r2SCAN+rVV10 gives a B atom (bonded to 3 Cl, and to N of the surface) of intact adsorbed BCl3 on AlN(0001), with NH2 on three in four of the top Al atoms and NH3 on the rest (coverage 1.00 per nm²) (remark: the slab has an unscreened polarization field) a minimum B–Cl bond length of 1.85 Å, a B-Cl bond length (max) of 1.89 Å, an adsorbate–surface B–N bond length of 1.60 Å and a z − z(top heavy atom of the adsorbate-free surface) of 1.8 Å.
r2SCAN+rVV10 gives a B atom (bonded to 3 Cl, and to O of the surface) of intact adsorbed BCl3 on α-cristobalite SiO2(101) with 4.9 single silanols per nm² (coverage 0.61 per nm²) a minimum B–Cl bond length of 1.81 Å, a B-Cl bond length (max) of 1.85 Å, an adsorbate–surface B–O bond length of 1.57 Å and a z − z(top heavy atom of the adsorbate-free surface) of 1.4 Å.